hybrid DFT (HSE06) run on Ni2SiSe4 in Fd-3m finished: theoretical band gap = 0.00 eV
DFT (r2SCAN) run on LiHg2AlSe4 in I-4, tetragonal finished: lowest optical phonon at the zone centre (negative if imaginary) = 29.39 cm⁻¹
hybrid DFT (HSE06) run on lead metatantalate in P-31m, trigonal finished: formation energy = -2.62 eV per atom
DFT (PBEsol) run on CaMgPH in P6_3mc, hexagonal finished: theoretical smallest direct gap = 2.327 eV
SevenNet-0 (machine-learned potential) run on Al2Ga3N3As2 in C2, monoclinic, biaxially strained by -1.5% in the (001) plane finished: volume = 15.4 Å³ per atom
DFT (PBEsol) run on MoFe2Pt3 in P4/mmm, -2.4% biaxial strain in the (001) plane finished: net magnetic moment = 1.04 μB per atom
hybrid DFT (HSE06) run on Hf2ZrVN4 in Pmmm, orthorhombic, at the lattice parameters of Hf2ZrTiN4 finished: bulk modulus = 273 GPa
LDA+SOC run on CdRhCl6 in R-3, rhombohedral finished: density of states within about 0.2 eV of the Fermi level = 0.734 states/eV per atom
DFT (r2SCAN) run on YLuO3 in Pnma, orthorhombic finished: longest distance from Lu to its first shell of neighbours = 2.268 Å
DFT (PBEsol) run on In6N2P3Sb in Pm, monoclinic finished: density of states within about 0.4 eV of the Fermi level = 0.113 states/eV per atom
DFT (r2SCAN) run on TaNb2Mo8 in C2/m, monoclinic finished: lattice constant a = 13.16 Å, lattice constant b = 4.501 Å, lattice constant c = 6.960 Å, density = 10.57 g/cm³, mean distance to the nearest neighbour = 2.724 Å, β of the conventional cell = 120.2 °
DFT (r2SCAN) run on NbV2Si in Ama2, orthorhombic finished: bulk modulus = 196 GPa